α-cristobalite SiO2(101) with 4.9 NH2 per nm², band of the symmetric N-H stretch of weakly hydrogen-bonded NH2 bonded to Hf and Si (one mode per cell) at the reacting site after the step N-H* + HfCl4 → N-HfCl3* + HCl, 1.6 nm² cell / rev-vdW-DF2 (remark: such values missed their lab check in r2SCAN+rVV10; one of several forms of this termination; the product may have lower forms) / harmonic frequency 3256 1/cm